DFT results

Within r2SCAN+rVV10 with HSE06 band edges, a PtTeS/MoSe2 heterobilayer is found to have a CBO (PtTeS relative to MoSe2) of -1.25 eV.